Relaxed structures from a DFT study of Sb on In's site in InAlP2 (P-4m2)

They can include metastable forms and reference structures, such as a clean host or a free molecule. Learned potentials proposed many of the starting structures, and made any amorphous part.

A periodic cell (Al12In11P24Sb, charge +2), relaxed in r2SCAN:
48
Lattice="-4.0164 -8.0328 -5.6938 4.0164 -8.0328 5.6938 -8.0328 4.0164 5.6938" pbc="T T T"
Al -6.086 -6.052 -2.828
P -2.028 -12.019 -1.562
P -6.024 -8.042 -1.553
P -6.022 -4.029 -1.574
P -2.033 -4.05 -1.577
P -2.014 -8.037 -1.538
In -4.029 -12.025 0.002
In -4.025 -8.038 0.018
In -7.978 -4.028 0.041
In -4.025 -4.04 0.001
P -0.017 -14.057 1.518
P -8.018 -2.004 1.539
P -4.028 -2.023 1.536
P -0.007 -2.01 1.513
P -4.024 -10.046 1.575
P -0.002 -10.033 1.568
P -8.012 -6.039 1.55
P -4.004 -6.029 1.551
P 0.011 -6.029 1.562
Al -6.042 -9.984 2.833
Al -6.002 -6.017 2.844
Al -2.003 -6.018 2.842
Al -9.995 -2.05 2.846
Al -6.021 -2.028 2.845
Al -2.012 -10.041 2.854
Al -9.988 -5.992 2.851
Al -2.064 -1.994 2.855
P -6.004 -8.015 4.143
P -1.994 -8.028 4.13
P -6.019 -4.02 4.136
P -1.991 -4.006 4.119
P -6.012 -0.02 4.131
P -6.023 -12.047 4.162
P 1.999 -8.03 4.164
In -8.023 -7.965 5.641
In -8.031 -0.066 5.633
In -3.997 -8.03 5.69
In -8.013 -4.016 5.689
In -4.007 -4.004 5.67
In -4.015 -0.004 5.692
In -0.059 -8.027 5.75
P -4.019 -6.013 7.229
P -4.011 -2.01 7.239
P -0.032 -5.996 7.254
Al -6.007 -6.077 8.514
Al -2.046 -6.074 8.53
Al -5.999 -1.951 8.518
Sb -4.016 -4.017 11.38

A periodic cell (Al12In11P24Sb), relaxed in r2SCAN:
48
Lattice="-4.0164 -8.0328 -5.6938 4.0164 -8.0328 5.6938 -8.0328 4.0164 5.6938" pbc="T T T"
Al -1.998 -10.042 -2.801
Al -6.05 -5.995 -2.795
Al -1.997 -5.989 -2.795
P -1.997 -12.064 -1.542
P -6.026 -8.021 -1.538
P -2.003 -8.017 -1.543
P -6.032 -3.985 -1.524
P -1.995 -3.977 -1.524
In -4.012 -12.047 0.004
In 0.003 -12.03 0.006
In -8.036 -8.014 0.003
In -4.008 -8.009 0.003
In 0.003 -8.017 0.017
Sb -12.015 -3.99 0.018
In -8.035 -3.993 0.019
In -4.013 -4.003 0.011
P -3.994 -10.024 1.533
P -0.006 -10.025 1.553
P -8.049 -6.009 1.56
P -4.024 -6.01 1.561
P -0.011 -6.009 1.553
P -8.051 -1.986 1.565
P -4.025 -1.998 1.566
P -0.013 -13.915 1.684
P -0.014 -2.097 1.655
Al -6.008 -10.017 2.803
Al -2.005 -10.031 2.85
Al -6.036 -6.015 2.851
Al -2.014 -6.014 2.852
Al -6.038 -2.001 2.851
Al -2.039 -2.012 2.89
P -5.911 -12.049 4.014
P 1.938 -8.033 4.049
P -6.031 -8.032 4.135
P -2.01 -8.024 4.135
P -6.035 -4.008 4.142
P -6.023 0.011 4.138
P -2.019 -4.022 4.162
In -4.016 -8.029 5.682
In 0.002 -8.043 5.686
In -4.03 -4.016 5.697
In -8.021 0.011 5.697
P -4.011 -6.026 7.235
P 0.023 -6.037 7.229
P -4.016 -1.995 7.232
Al -6.02 -6.033 8.513
Al -1.989 -6.045 8.495
Al -6.026 -1.988 8.511

A periodic cell (Al12In11P24Sb, charge +1, atomic moments summing to 0.5 μB), relaxed in r2SCAN:
48
Lattice="-4.0164 -8.0328 -5.6938 4.0164 -8.0328 5.6938 -8.0328 4.0164 5.6938" pbc="T T T"
Al -6.067 -6.03 -2.819
P -2.013 -12.048 -1.555
P -6.024 -8.038 -1.553
P -2.01 -8.036 -1.55
P -6.025 -4.015 -1.556
P -2.016 -4.02 -1.556
In -4.016 -8.03 0.005
Sb -12.035 -4.013 0.001
In -8.002 -4.015 0.026
In -4.019 -4.027 0.002
P -4.009 -10.041 1.549
P -8.027 -6.03 1.549
P -8.032 -1.999 1.549
P -4.027 -2.017 1.546
P -0.015 -13.983 1.594
P -0.005 -10.031 1.557
P -4.012 -6.026 1.551
P 0.001 -6.03 1.554
P -0.012 -2.076 1.585
Al -6.023 -10.003 2.816
Al -2.01 -10.041 2.848
Al -6.016 -6.02 2.842
Al -2.008 -6.024 2.843
Al -6.027 -2.018 2.845
Al -10.01 -6.02 2.862
Al -10.013 -2.017 2.864
Al -2.05 -2.012 2.867
P -5.961 -12.049 4.084
P -6.016 -8.026 4.135
P -2.004 -8.033 4.131
P 1.959 -8.036 4.097
P -6.025 -4.019 4.133
P -2.006 -4.022 4.136
P -6.018 -0.009 4.132
In -8.026 -7.99 5.666
In -4.007 -8.032 5.684
In -0.03 -8.038 5.715
In -8.022 -4.016 5.69
In -4.018 -4.014 5.68
In -0.005 -4.009 5.692
In -8.028 -0.041 5.661
In -4.015 0 5.69
P -4.017 -6.021 7.23
P -0.007 -6.019 7.24
P -4.012 -2.008 7.233
Al -6.016 -6.058 8.511
Al -2.02 -6.061 8.512
Al -6.013 -1.977 8.512

A periodic cell (Al12In11P24Sb, charge -2), relaxed in r2SCAN with forces of up to 0.17 eV/Å left:
48
Lattice="-4.0164 -8.0328 -5.6938 4.0164 -8.0328 5.6938 -8.0328 4.0164 5.6938" pbc="T T T"
Al -2.105 -10.048 -2.84
Al -6.053 -5.993 -2.738
Al -2.011 -5.999 -2.739
P -2.024 -12.054 -1.546
P -6.028 -8.046 -1.52
P -1.992 -8.045 -1.524
P -6.08 -3.978 -1.47
P -1.962 -3.998 -1.481
In -4.012 -12.065 0.028
In -0.014 -12.135 0.004
In -4.001 -8.039 0.01
In -8.111 -4.051 0.032
In -4.016 -4.017 0.002
In -0.001 -8.017 0.055
In 0.018 -3.886 0.099
P -0.006 -10.064 1.53
P -0.002 -1.829 1.496
P -4.019 -10.039 1.565
P -8.082 -6.063 1.572
P -4.025 -6.029 1.565
P 0.005 -5.984 1.555
P -8.085 -2.026 1.565
P -4.01 -2.032 1.592
P -0.027 -13.84 1.859
Al -6.082 -10.092 2.848
Al -1.999 -10.055 2.842
Al -6.049 -6.055 2.846
Al -1.992 -6.027 2.85
Al -6.054 -2.055 2.846
Al -1.93 -2.018 2.836
P -5.855 -12.181 3.895
P 1.964 -8.1 3.992
P -6.034 -8.066 4.129
P -1.973 -8.048 4.139
P -6.058 -4.055 4.135
P -6.053 -0.059 4.133
P -2.002 -4.026 4.151
Sb -7.937 -11.4 5.251
In -4.011 -8.075 5.653
In 0.081 -8.112 5.673
In -4.032 -4.049 5.669
In -4.037 -0.025 5.681
P -4.005 -6.079 7.207
P 0.06 -6.099 7.208
P -4.037 -2.037 7.205
Al -1.966 -6.164 8.449
Al -6.023 -6.11 8.495
Al -5.998 -2.021 8.555

A periodic cell (Al12In11P24Sb, charge -1, atomic moments summing to 0.4 μB), relaxed in r2SCAN with forces of up to 0.13 eV/Å left:
48
Lattice="-4.0164 -8.0328 -5.6938 4.0164 -8.0328 5.6938 -8.0328 4.0164 5.6938" pbc="T T T"
Al -2.069 -10.027 -2.859
Al -6.059 -5.986 -2.747
Al -1.999 -6.001 -2.743
P -2.026 -12.056 -1.571
P -6.041 -8.028 -1.52
P -1.994 -8.042 -1.527
P -6.07 -3.966 -1.49
P -1.974 -3.991 -1.498
In -0.031 -12.101 0.015
In -4.01 -8.027 0.004
In 0.004 -8.005 0.03
In -4.018 -4.014 0
In -8.067 -4.037 0.052
In 0.023 -3.871 0.052
P -4.012 -10.045 1.538
P -0.018 -10.041 1.524
P -0.014 -5.959 1.524
P 0.005 -1.796 1.467
P -8.057 -6.058 1.574
P -4.032 -6.025 1.562
P -8.067 -2.014 1.577
P -4.02 -2.016 1.571
P -0.019 -13.877 1.835
Al -6.031 -10.094 2.833
Al -2.009 -10.037 2.84
Al -2.004 -6.005 2.837
Al 1.988 -6.035 2.831
Al -1.958 -1.968 2.812
Al -6.043 -6.067 2.862
Al -6.04 -2.051 2.853
P -5.88 -12.164 3.986
P 1.891 -8.104 3.994
P -6.044 -8.089 4.144
P -2.011 -8.025 4.126
P -6.037 -4.055 4.142
P -1.996 -3.991 4.117
P -6.03 -0.049 4.137
Sb -8.017 -11.463 5.309
In -4.023 -8.066 5.67
In 0.011 -8.086 5.675
In -4.008 -4.037 5.669
In 0.002 -4.03 5.691
In -4.032 -0.03 5.707
P -4.003 -6.062 7.215
P 0.045 -6.07 7.209
P -4.029 -2.047 7.24
Al -6.038 -6.101 8.48
Al -1.967 -6.137 8.469

A periodic cell (Al24In23P48Sb, charge +2), relaxed in r2SCAN:
96
Lattice="0 8.0328 11.3876 8.0328 -12.0491 0 8.0328 12.0491 0" pbc="T T T"
In 8.03 0.007 0.011
In 4.03 4.031 0.001
In 8.03 4.021 0.001
In 12.034 4.032 0.001
In 4.079 0.001 0.06
In 11.978 0.002 0.059
P 8.024 -10.044 1.522
P 8.03 -6.037 1.546
P 8.03 -2.013 1.542
P 12.026 -2.024 1.549
P 8.026 10.039 1.519
P 4.032 -2.025 1.55
P 4.031 2.024 1.554
P 8.03 2.019 1.556
P 12.027 2.024 1.553
P 4.013 6.024 1.555
P 8.028 6.041 1.552
P 12.045 6.025 1.556
Al 6.02 -6.031 2.838
Al 10.037 -6.033 2.839
Al 6.017 6.034 2.844
Al 10.038 6.036 2.844
Al 6.039 -2.013 2.854
Al 10.019 -2.013 2.855
Al 2.058 1.981 2.862
Al 6.034 2.017 2.866
Al 10.024 2.017 2.868
Al 13.993 1.983 2.87
Al 5.963 10.063 2.861
Al 10.091 10.066 2.858
P 6.023 -4.027 4.136
P 10.039 -4.027 4.136
P 6.023 -0.004 4.141
P 10.039 -0.005 4.142
P 1.992 4 4.122
P 6.023 4.035 4.146
P 10.037 4.035 4.144
P 14.068 4.004 4.125
P 6.04 8.052 4.127
P 10.023 8.054 4.125
P 2.01 -0.004 4.158
P 14.052 -0.007 4.16
In 8.03 -4.016 5.677
In 4.039 0.002 5.711
In 8.031 0.015 5.687
In 12.023 0 5.712
In 4.009 4.015 5.689
In 8.03 4.022 5.696
In 12.05 4.013 5.689
In 4.014 8.041 5.677
In 8.032 8.037 5.702
In 12.047 8.041 5.676
In 8.032 12.048 5.712
In 8.031 16.05 5.688
P 8.028 -6.021 7.232
P 8.029 -2.014 7.235
P 4.01 2.015 7.243
P 8.029 2.009 7.24
P 12.049 2.013 7.244
P 4.003 6.041 7.245
P 8.028 6.029 7.242
P 12.057 6.04 7.245
P 8.03 10.039 7.248
P 8.031 14.061 7.245
P 4.008 10.023 7.261
P 12.052 10.025 7.26
Al 6.038 -1.955 8.522
Al 10.019 -1.954 8.52
Al 6.021 2.023 8.528
Al 10.036 2.024 8.527
Al 1.987 5.976 8.519
Al 6.021 6.02 8.537
Al 10.036 6.018 8.535
Al 14.069 5.978 8.521
Al 6.024 10.047 8.547
Al 10.035 10.049 8.547
Al 6.02 14.045 8.533
Al 10.038 14.045 8.534
P 6.007 0.015 9.834
P 10.058 0.015 9.833
P 2.026 4.006 9.832
P 6.022 4.018 9.83
P 10.039 4.018 9.831
P 14.038 4.006 9.832
P 6.016 8.031 9.829
P 10.041 8.031 9.826
P 6.024 12.05 9.837
P 10.038 12.05 9.839
P 2.024 8.036 9.863
P 14.043 8.037 9.873
In 8.032 0.053 11.329
In 8.031 16.012 11.326
In 4.032 4.001 11.386
In 8.03 4.017 11.38
In 12.03 4.001 11.385
Sb 0.003 8.03 11.383

A periodic cell (Al24In23P48Sb), relaxed in r2SCAN:
96
Lattice="0 8.0328 11.3876 8.0328 -12.0491 0 8.0328 12.0491 0" pbc="T T T"
In 8.035 -8.011 0.006
In 4.019 -4.018 0.001
In 8.038 -4.008 0.009
In 12.049 -4.019 0.001
Sb 0.04 0.022 0.012
In 8.039 0.001 0.003
In 12.051 0.001 0.011
P 4.008 -2.006 1.548
P 4.008 2.001 1.548
P 8.034 2.003 1.548
P 4.022 6.02 1.547
P 8.037 6.013 1.549
P 12.051 6.021 1.546
P 8.039 -6.014 1.558
P 8.033 -2.001 1.556
P 12.049 -2.012 1.554
P 12.051 2.012 1.553
P 8.018 9.941 1.64
P 8.022 -9.911 1.682
Al 6.023 -6.023 2.847
Al 10.05 -6.021 2.849
Al 6.019 -2.007 2.845
Al 6.024 2.003 2.837
Al 10.037 2.007 2.845
Al 6.027 6.021 2.848
Al 10.044 6.018 2.845
Al 10.039 -2.009 2.853
Al 2.026 2.03 2.886
Al 14.03 2.035 2.888
Al 5.998 10.022 2.883
Al 10.051 10.026 2.875
P 6.026 -4.015 4.139
P 10.047 -4.016 4.146
P 2.012 0 4.144
P 6.023 0.001 4.137
P 10.048 0.002 4.139
P 14.063 0.003 4.136
P 6.037 4.006 4.13
P 10.039 4.011 4.138
P 2.034 4.032 4.16
P 14.036 4.035 4.166
P 6.011 8.017 4.164
P 10.052 8.017 4.154
In 8.035 -4.019 5.689
In 4.018 0.005 5.693
In 8.035 0.006 5.682
In 12.062 0.011 5.686
In 0.002 4.009 5.68
In 4.045 4.013 5.692
In 8.035 4.014 5.694
In 12.031 4.023 5.706
In 4.009 8.02 5.719
In 8.034 8.029 5.695
In 12.059 8.023 5.701
In 8.033 12.048 5.696
P 8.033 -6.036 7.232
P 8.034 -2.003 7.23
P 4.022 2.006 7.248
P 8.032 2.005 7.244
P 12.045 2.008 7.247
P 4.035 6 7.247
P 8.037 6.021 7.247
P 8.036 10.039 7.243
P 12.046 10.042 7.233
P 4.033 10.057 7.229
P 8.032 14.056 7.243
P 12.045 6.024 7.254
Al 6.021 -1.997 8.514
Al 10.057 -1.984 8.495
Al 6.027 2.003 8.546
Al 10.038 2.005 8.543
Al 2.022 5.989 8.498
Al 6.032 6.02 8.55
Al 10.04 6.026 8.55
Al 14.057 5.995 8.519
Al 6.028 10.04 8.542
Al 10.042 10.039 8.54
Al 6.022 14.053 8.539
Al 10.041 14.055 8.538
P 2.117 8.027 9.688
P 6.031 -0.009 9.839
P 10.04 -0.006 9.836
P 2.01 4.012 9.836
P 6.032 4.011 9.843
P 10.041 4.014 9.838
P 14.059 4.008 9.839
P 6.038 8.032 9.839
P 10.046 8.035 9.843
P 14.001 8.018 9.758
P 6.028 12.047 9.836
P 10.044 12.047 9.832
In 4.021 8.031 11.375
In 4.018 12.045 11.386
In 8.037 12.042 11.386
In 12.05 12.048 11.385
In 8.034 16.043 11.384

A periodic cell (Al24In23P48Sb, charge +1, atomic moments summing to 0.5 μB), relaxed in r2SCAN:
96
Lattice="0 8.0328 11.3876 8.0328 -12.0491 0 8.0328 12.0491 0" pbc="T T T"
In 4.024 -4.026 -0.001
In 8.034 -4.015 -0.001
In 12.04 -4.026 0
Sb 0.016 0.008 0.002
In 4.049 0 0.024
In 8.034 0.004 0.007
In 12.017 0.002 0.033
In 8.033 4.015 0
In 12.041 4.024 -0.001
P 4.019 -2.016 1.548
P 8.031 -2.01 1.547
P 8.025 -9.974 1.605
P 8.033 -6.027 1.551
P 12.039 -2.018 1.551
P 4.018 2.014 1.55
P 8.032 2.012 1.551
P 12.041 2.018 1.553
P 4.017 6.022 1.551
P 8.032 6.025 1.551
P 12.048 6.023 1.552
P 8.024 9.982 1.585
Al 6.021 -6.027 2.843
Al 10.042 -6.027 2.844
Al 6.029 -2.009 2.849
Al 6.021 6.026 2.846
Al 10.04 6.026 2.846
Al 10.029 -2.011 2.852
Al 2.041 2.007 2.875
Al 6.028 2.01 2.852
Al 10.031 2.01 2.855
Al 14.015 2.009 2.877
Al 5.983 10.042 2.87
Al 10.07 10.043 2.867
P 6.024 -4.021 4.136
P 10.043 -4.022 4.14
P 2.009 -0.002 4.149
P 6.022 -0.001 4.14
P 10.044 -0.003 4.141
P 14.059 -0.003 4.147
P 2.012 4.017 4.144
P 6.028 4.02 4.139
P 10.039 4.022 4.141
P 14.054 4.019 4.146
P 6.028 8.033 4.144
P 10.037 8.034 4.141
In 8.032 -4.018 5.682
In 4.025 0.003 5.701
In 8.032 0.007 5.686
In 12.044 0.005 5.698
In 4.024 4.014 5.692
In 8.033 4.017 5.695
In 12.042 4.017 5.697
In 4.013 8.031 5.694
In 8.033 8.032 5.7
In 12.053 8.031 5.687
In 8.032 12.05 5.704
In 8.032 16.057 5.689
P 8.031 -6.026 7.235
P 8.032 -2.011 7.234
P 4.015 2.01 7.246
P 8.03 2.006 7.243
P 12.048 2.01 7.246
P 4.019 6.022 7.244
P 8.032 6.024 7.245
P 12.05 6.03 7.247
P 4.022 10.039 7.243
P 8.033 10.04 7.245
P 12.047 10.034 7.244
P 8.031 14.06 7.245
Al 6.028 -1.978 8.517
Al 10.04 -1.972 8.508
Al 6.023 2.013 8.537
Al 10.037 2.014 8.535
Al 2.006 5.984 8.509
Al 6.026 6.02 8.543
Al 10.038 6.022 8.543
Al 14.06 5.988 8.519
Al 6.026 10.043 8.544
Al 10.038 10.043 8.543
Al 6.021 14.049 8.537
Al 10.039 14.05 8.537
P 6.018 0.001 9.835
P 10.048 0.003 9.834
P 2.016 4.01 9.834
P 6.026 4.014 9.837
P 10.041 4.015 9.834
P 14.049 4.008 9.836
P 2.074 8.03 9.774
P 6.027 8.031 9.835
P 10.043 8.033 9.836
P 14.012 8.026 9.806
P 6.026 12.047 9.836
P 10.04 12.048 9.835
In 8.032 0.034 11.361
In 4.024 12.056 11.386
In 8.032 16.028 11.357

A periodic cell (Al24In23P48Sb, charge -2), relaxed in r2SCAN:
96
Lattice="0 8.0328 11.3876 8.0328 -12.0491 0 8.0328 12.0491 0" pbc="T T T"
In 8.047 -8.127 0.007
In 4.006 -4.011 -0.001
In 8.04 -4.017 0.035
In 12.06 -4.009 0.004
In 3.999 -0.042 0.006
In 8.052 0.006 0.006
In 12.103 -0.027 0.031
In 4.011 4.014 0.003
In 8.04 4.038 0.006
In 12.059 4.011 0.005
In 8.032 8.153 0.089
P 8.037 -6.038 1.543
P 3.987 1.99 1.547
P 8.035 6.048 1.546
P 8.01 10.192 1.529
P 3.984 -2.025 1.582
P 8.031 -1.991 1.571
P 12.076 -2.025 1.588
P 8.031 2.013 1.551
P 12.067 2.008 1.565
P 4.021 6.024 1.556
P 12.055 6.024 1.552
P 8.01 -9.871 1.829
Al 6.011 2.001 2.828
Al 10.046 2.012 2.837
Al 10.038 6.028 2.847
Al 9.945 10.029 2.834
Al 6.036 -6.027 2.851
Al 10.036 -6.019 2.851
Al 6.007 -2.013 2.857
Al 10.053 -2.007 2.86
Al 2.006 2.029 2.92
Al 14.037 2.027 2.937
Al 6.032 6.03 2.856
Al 6.101 10.015 2.852
P 6.014 0.008 4.135
P 10.061 0.017 4.133
P 6.048 4 4.124
P 10.03 4.014 4.136
P 6.025 -4.021 4.153
P 10.052 -4.016 4.156
P 2.024 -0.012 4.151
P 14.052 -0.017 4.155
P 2.056 4.044 4.174
P 14.014 4.047 4.187
P 6.001 8.02 4.172
P 10.053 8.027 4.151
In 8.041 -4.023 5.702
In 4.008 0.001 5.702
In 8.041 -0.004 5.664
In 12.073 -0.007 5.702
In 0.003 4.001 5.665
In 4.06 4.021 5.694
In 8.038 4.006 5.703
In 12.02 4.034 5.712
In 4.012 8.034 5.743
In 8.032 8.025 5.686
In 12.048 8.037 5.713
In 8.037 12.039 5.685
P 8.032 -6.055 7.239
P 8.024 -1.996 7.217
P 12.052 2.016 7.246
P 12.06 10.058 7.246
P 8.028 14.046 7.242
P 4.023 2.014 7.256
P 8.033 1.996 7.251
P 4.056 5.994 7.252
P 8.038 6.02 7.255
P 12.035 6.022 7.259
P 8.031 10.03 7.252
P 3.992 10.068 7.265
Al 10.055 2.018 8.549
Al 2.038 5.917 8.493
Al 14.048 5.954 8.524
Al 6.009 10.03 8.541
Al 10.05 10.029 8.54
Al 10.034 14.043 8.548
Al 6.051 -2.011 8.554
Al 9.985 -2.01 8.568
Al 6.022 2.003 8.562
Al 6.036 6.026 8.567
Al 10.041 6.034 8.563
Al 6.026 14.05 8.555
P 2.22 7.95 9.6
P 13.962 7.98 9.697
P 6.028 0.006 9.848
P 10.053 0.027 9.836
P 10.038 4.024 9.847
P 6.029 12.036 9.84
P 10.047 12.035 9.835
P 6.035 4.017 9.854
P 14.084 3.99 9.863
P 6.043 8.034 9.858
P 10.071 8.037 9.86
P 10.016 16.026 9.86
Sb 8.129 -3.393 10.909

A periodic cell (Al24In23P48Sb, charge -1, atomic moments summing to 0.4 μB), relaxed in r2SCAN:
96
Lattice="0 8.0328 11.3876 8.0328 -12.0491 0 8.0328 12.0491 0" pbc="T T T"
In 4.016 -4.012 0.002
In 8.039 -4.009 0.032
In 12.056 -4.012 0.003
In 4.018 -0.019 0.017
In 8.037 0.015 0.005
In 12.057 -0.016 0.026
In 4.014 4.011 0.01
In 8.037 4.047 0.005
In 12.054 4.01 0.009
In 8.035 8.154 0.04
In 8.041 -8.084 0.061
P 8.035 2.021 1.547
P 8.035 6.07 1.532
P 8.029 10.232 1.467
P 8.037 -6.014 1.569
P 4.003 -2.015 1.57
P 8.035 -1.986 1.565
P 12.065 -2.017 1.573
P 4 2.001 1.564
P 12.066 2.006 1.571
P 4.021 6.024 1.554
P 12.051 6.024 1.553
P 8.029 -9.903 1.826
Al 6.025 2.005 2.838
Al 10.041 2.01 2.842
Al 6.037 6.036 2.844
Al 10.032 6.036 2.842
Al 6.09 10.06 2.818
Al 9.974 10.065 2.814
Al 6.023 -6.019 2.859
Al 10.047 -6.015 2.859
Al 6.018 -2.008 2.858
Al 10.049 -2.004 2.859
Al 2.027 2.037 2.94
Al 14.037 2.036 2.942
P 6.028 0.005 4.145
P 10.047 0.01 4.144
P 6.046 4.012 4.125
P 10.024 4.017 4.13
P 6.028 8.047 4.132
P 10.038 8.05 4.127
P 6.026 -4.014 4.155
P 10.049 -4.01 4.154
P 2.022 -0.005 4.163
P 14.053 -0.008 4.159
P 2.06 4.052 4.186
P 14.017 4.051 4.191
In 8.039 -4.028 5.703
In 4.018 0 5.703
In 8.04 -0.014 5.696
In 12.061 -0.003 5.7
In 0.005 4.002 5.672
In 4.066 4.025 5.703
In 8.034 4.006 5.702
In 12.008 4.023 5.704
In 4.03 8.04 5.7
In 8.034 8.032 5.684
In 12.038 8.04 5.693
In 8.035 12.044 5.693
P 8.032 -6.053 7.239
P 8.032 -2.02 7.249
P 4.053 6.018 7.239
P 8.039 6.024 7.247
P 12.02 6.02 7.235
P 8.03 10.033 7.25
P 12.043 10.049 7.243
P 4.022 10.055 7.246
P 8.03 14.047 7.244
P 4.03 2.009 7.255
P 8.036 1.995 7.256
P 12.042 2.007 7.252
Al 6.019 -2.028 8.541
Al 10.042 -2.026 8.542
Al 2.038 5.936 8.491
Al 14.032 5.938 8.497
Al 6.022 10.034 8.548
Al 10.038 10.035 8.544
Al 6.023 14.044 8.548
Al 10.039 14.046 8.543
Al 6.028 1.989 8.566
Al 10.044 1.992 8.563
Al 6.035 6.021 8.557
Al 10.038 6.025 8.559
P 2.163 7.946 9.678
P 13.922 7.945 9.695
P 2.002 3.987 9.847
P 10.037 4.011 9.849
P 14.068 3.987 9.849
P 6.033 8.032 9.849
P 6.027 12.04 9.843
P 10.046 12.042 9.838
P 6.04 -0.023 9.861
P 10.037 -0.017 9.858
P 6.038 4.01 9.851
P 10.046 8.036 9.851
Sb 8.05 -3.469 10.991

A periodic cell (Al12In11P24Sb, charge +2), relaxed in HSE06:
48
Lattice="-4.0164 -8.0328 -5.6938 4.0164 -8.0328 5.6938 -8.0328 4.0164 5.6938" pbc="T T T"
Al -6.081 -6.063 -2.842
P -2.038 -12.01 -1.559
P -2.042 -4.055 -1.572
P -6.023 -4.04 -1.584
P -6.015 -8.04 -1.541
P -2.014 -8.038 -1.53
In -4.038 -12.023 -0.001
In -4.02 -8.041 0.026
In -7.973 -4.027 0.04
In -4.034 -4.042 -0.002
P -0.007 -14.064 1.498
P -8.011 -6.039 1.542
P -4.007 -6.029 1.549
P -8.018 -2.001 1.53
P -4.031 -2.029 1.532
P -0.001 -2.003 1.488
P -4.032 -10.053 1.576
P 0.007 -10.037 1.567
P 0.02 -6.029 1.567
Al -6.05 -9.991 2.842
Al -9.99 -5.986 2.845
Al -6.004 -6.016 2.848
Al -2.003 -6.018 2.842
Al -9.993 -2.054 2.845
Al -6.023 -2.025 2.848
Al -2.057 -1.981 2.843
Al -2.012 -10.042 2.85
P -1.978 -8.029 4.134
P -6.023 -4.018 4.144
P -1.989 -3.995 4.108
P -6.015 -0.016 4.142
P -6.033 -12.048 4.19
P -6.003 -8.017 4.151
P 1.999 -8.032 4.178
In -8.029 -7.968 5.637
In -8.038 -0.068 5.632
In -3.988 -8.028 5.683
Sb 4.004 -8.031 5.684
In -8.016 -4.016 5.695
In -4.002 -4.006 5.661
In -4.012 -0.006 5.692
In -0.052 -8.024 5.761
P -4.019 -6.011 7.217
P -4.011 -2.017 7.23
P -0.04 -5.985 7.256
Al -5.999 -6.078 8.521
Al -2.054 -6.069 8.538
Al -5.991 -1.952 8.529

A periodic cell (Al12In11P24Sb, charge +1, net moment 1 μB), relaxed in HSE06:
48
Lattice="-4.0164 -8.0328 -5.6938 4.0164 -8.0328 5.6938 -8.0328 4.0164 5.6938" pbc="T T T"
Al -6.063 -6.033 -2.827
P -2.017 -12.044 -1.553
P -6.028 -4.018 -1.556
P -2.017 -4.023 -1.552
P -6.018 -8.035 -1.545
P -2.008 -8.034 -1.545
In -4.011 -8.032 0.007
In -8.007 -4.013 0.025
In -4.021 -4.027 -0.001
P -4.015 -10.043 1.548
P -8.029 -6.029 1.543
P -4.015 -6.026 1.545
P -8.034 -1.998 1.542
P -4.024 -2.018 1.541
P -0.012 -14.002 1.576
P 0.002 -10.038 1.552
P 0.006 -6.026 1.553
P -0.007 -2.056 1.563
Al -6.029 -10.01 2.823
Al -2.009 -10.041 2.846
Al -6.018 -6.02 2.845
Al -2.008 -6.024 2.842
Al -6.027 -2.016 2.845
Al -10.014 -6.015 2.859
Al -10.017 -2.019 2.86
Al -2.042 -2.004 2.86
P -5.98 -12.051 4.105
P -6.019 -8.029 4.142
P -1.998 -8.033 4.137
P 1.975 -8.036 4.115
P -6.03 -4.017 4.141
P -2.005 -4.015 4.133
P -6.02 -0.007 4.141
Sb -8.025 -12.046 5.693
In -8.031 -8 5.666
In -4.007 -8.03 5.682
In -0.021 -8.038 5.716
In -8.025 -4.015 5.696
In -4.016 -4.019 5.676
In -0.008 -4.007 5.691
In -8.031 -0.033 5.663
In -4.013 0 5.689
P -4.016 -6.022 7.227
P -0.009 -6.017 7.235
P -4.013 -2.014 7.225
Al -6.012 -6.056 8.519
Al -2.02 -6.058 8.518
Al -6.008 -1.98 8.52

A periodic cell (Al12In11P24Sb), relaxed in HSE06:
48
Lattice="-4.0164 -8.0328 -5.6938 4.0164 -8.0328 5.6938 -8.0328 4.0164 5.6938" pbc="T T T"
Al -1.999 -10.041 -2.812
Al -6.048 -5.997 -2.804
Al -2.001 -5.992 -2.802
P -1.998 -12.058 -1.536
P -6.02 -8.017 -1.532
P -2.003 -8.019 -1.544
P -6.037 -3.988 -1.521
P -1.991 -3.982 -1.521
In -4.015 -12.046 0.004
In 0.001 -12.042 0.007
In -8.033 -8.021 0.005
In -4.002 -8.009 0.003
In -0.003 -8.017 0.021
Sb -12.022 -3.992 0.014
In -8.043 -3.988 0.019
In -4.012 -4.005 0.005
P -4 -10.024 1.532
P -0.002 -10.032 1.547
P -8.046 -6.009 1.549
P -4.022 -6.009 1.554
P -0.004 -6.003 1.55
P -0.014 -2.071 1.637
P -8.047 -1.982 1.562
P -4.022 -2 1.555
P -0.013 -13.941 1.664
Al -6.012 -10.021 2.813
Al -2.005 -10.031 2.849
Al -6.034 -6.016 2.85
Al -2.011 -6.016 2.853
Al -6.032 -1.999 2.852
Al -2.034 -2.005 2.884
P -5.935 -12.049 4.036
P -6.034 -8.031 4.142
P -2.008 -8.027 4.146
P 1.958 -8.033 4.064
P -6.041 -4.008 4.147
P -6.023 0.012 4.148
P -2.018 -4.018 4.16
In -4.02 -8.023 5.684
In 0.012 -8.042 5.685
In -4.03 -4.019 5.692
In -8.023 0.021 5.701
P -4.012 -6.021 7.236
P 0.017 -6.036 7.225
P -4.017 -2.006 7.229
Al -6.02 -6.032 8.521
Al -1.992 -6.04 8.505
Al -6.024 -1.989 8.521
